Computed values

compound  symmetry  method  bulk elastic modulus [GPa]
LaY12Zr2MoO24  R-3  r²SCAN  149
Sc7Si6S  Pmmn  r²SCAN  107
hexagonal Tl2Ta3HS6  P63/mcm, #193  r²SCAN  55
Th3As4  Pnma  r2SCAN+rVV10  87